FeVO₃ (P2₁/c) | DFT-HSE06 | calculated energy gap 2.0 eV
Pb₂MgUO₆ (P2₁/c) | DFT-r2SCAN | enthalpy of formation -2.4 eV/atom
YCo₂Al₁₀ (Cmcm) | DFT-r2SCAN | optical absorption per unit volume of a small spherical particle in water between 400 and 700 nm 9.6 μm²/μm³ | optical absorption per unit volume of a small spherical particle in water between 700 and 1350 nm 3.3 μm²/μm³
NaSrFe₂Cl₈ (C2/m) | r2SCAN+U+rVV10 | nearest-neighbour Fe–Cl distance 2.20 Å | nearest-neighbour Na–Cl distance 2.72 Å | nearest-neighbour Sr–Cl distance 2.90 Å
Hf₃Ti₂Rh₃ (P6₃/mcm) | DFT-r2SCAN | average atomic basin volume of hafnium from Bader analysis 15.8 Å³ | average atomic basin volume of titanium from Bader analysis 10.5 Å³ | average atomic basin volume of rhodium from Bader analysis 23.4 Å³
Na₂Mo₂O₅(SeO₃)₂ (C2/c) | r2SCAN shifted to the HSE06 gap | n(0) 2.03 | ε_inf 4.12 | refractive index at 589 nm 2.10 | zero-frequency electronic birefringence Δn(0) 0.177 | birefringence at 589 nm 0.196 | constringence 21
NbPd₅Al (P4/mmm) | DFT-r2SCAN | Nb 4d orbital occupancy per atom 3.9 | centre of gravity of the occupied Nb 4d states with respect to the Fermi energy -3.53 eV | Pd 4d orbital occupancy per atom 9.3 | centre of gravity of the occupied Pd 4d states with respect to the Fermi energy -3.91 eV | Al 3p orbital occupancy per atom 2.1 | centre of gravity of the occupied Al 3p states with respect to the Fermi energy -3.82 eV
TiTaCrRh (P4mm) | DFT-r2SCAN | Rh 4d orbital occupancy per atom 8.3 | centre of gravity of the occupied Rh 4d states with respect to the Fermi energy -3.58 eV
Zn₃Ga₅ (R-3m) | DFT-r2SCAN | enthalpy of formation 0.1 eV/atom
K₂Ca₂USe₆ (C2/m) | r2SCAN+rVV10 | potassium electric field gradient (V_zz) -1.25 ×10²¹ V/m² | EFG asymmetry (K) 0.26 | K NQCC (absolute value) 1.82 MHz | highest ν_NQR(K) 0.920 MHz | calcium electric field gradient (V_zz) 0.67 ×10²¹ V/m² | EFG asymmetry (Ca) 0.20
Tl₂Ra₂Ca₃Cu₄O₁₂ (I4/mmm) | r2SCAN+U | mean Bader charge on thallium atoms 1.42 e | mean Bader charge on radium atoms 1.60 e | mean Bader charge on calcium atoms 1.58 e | mean Bader charge on copper atoms 1.03 e | mean Bader charge on oxygen atoms -1.24 e
CoCrSe₄ (C2/m) | r2SCAN+rVV10 | enthalpy of formation -0.4 eV/atom